Computed values

formula & space group & case & theory & remark & result \\
\hline
BaO$_6$Se$_2$Sr & #148 & - & DFT (PBEsol) & - & mean atomic volume 17.6 Å3/atom \\
CaCu$_{2}$Al & P6$_{3}$/mmc, no. 194 & same cell size and shape as BaCu$_{2}$Al & r2SCAN+D3(BJ)-ATM & - & density of states N(E) averaged over approximately E$_{F}$ ± 0.2 eV 0.438 states/eV per atom \\
MgIn2SnS4 & I-42m & - & HSE06 hybrid DFT & - & mass density 4.102 g/cm³; mean NN distance 2.624 Å; unit cell dimension a 7.911 Å; length of lattice vector c 6.481 Å; In–neighbour distance averaged over the 10 closest atoms 3.348 Å \\
Pt5Cu & P-62m & - & r2SCAN meta-GGA & - & E$_{form}$ 0.00 eV/atom \\
N$_{2}$O (dinitrogen oxide) & Pnma, no. 62 & 1 GPa & DD-RSH-CAM & - & calculated direct gap E$_{g}$,dir 11.16 eV \\
Zn$_{2}$Cd$_{4}$SeTe$_{5}$ & P3m1, no. 156 & (0001) in-plane biaxial strain of +3% & BEEF-vdW & - & mean atomic volume 35.1 Å3/atom \\
Ba$_{2}$AgO$_{4}$ & I4/mmm, no. 139 & - & SevenNet-l3i5 (machine-learned potential) & - & polycrystalline shear modulus in the Voigt-Reuss-Hill approximation 35.79 GPa; Young's modulus (Voigt–Reuss–Hill average) 92.74 GPa; second-order elastic constant C$_{11}$ 141.5 GPa; second-order elastic constant C$_{12}$ 51.65 GPa; second-order elastic constant C$_{13}$ 43.48 GPa; second-order elastic constant C$_{33}$ 122.7 GPa \\
Sr$_{2}$Y$_{2}$AgAuSe$_{6}$ & Amm2, no. 38 & - & DFT (PBEsol) & - & effective mass of electrons 0.92 m_0 \\
Ba$_{3}$HfTi$_{2}$P$_{6}$ & C2/m, no. 12 & - & PET-MAD-S 1.6 (machine-learned potential) & - & B$_{0}$ 74 GPa \\
Hf$_{3}$SSe$_{5}$ & P3m1, no. 156 & - & r2SCAN+rVV10 & - & calculated band gap 0.76 eV \\
AgAlP$_{2}$Se$_{5}$S & P1, no. 1 & - & SevenNet-0+D3(BJ) (machine-learned potential) & without LO-TO splitting & highest optical phonon frequency at Γ 461 cm-1 \\
Ta$_{8}$MnMo & P-1, no. 2 & 7.5 GPa & HSE06 hybrid DFT & - & mean atomic volume 16.6 Å3/atom \\
YAuSTe & R-3m & - & HSE12 & - & θ$_{D}$ from the mean sound velocity 181.7 K \\
Sr$_{2}$LaTaO$_{6}$ & C2/m, no. 12 & - & DFT (PBEsol) & - & effective mass of electrons 0.76 m_0 \\
LaGaSe2 & Pm & - & PBEsol+SOC & doubtful: the gap is so narrow that the bands may be inverted & effective mass of electrons 0.45 m_0 \\
InGaAl2Sb4 & I-4 & - & PET-MAD-S 1.6 (machine-learned potential) & - & polycrystalline shear modulus in the Voigt-Reuss-Hill approximation 24.54 GPa; Young's modulus (Voigt–Reuss–Hill average) 62.84 GPa; second-order elastic constant C$_{11}$ 69.35 GPa; second-order elastic constant C$_{12}$ 36.38 GPa; second-order elastic constant C$_{13}$ 36.89 GPa; second-order elastic constant C$_{33}$ 69.63 GPa \\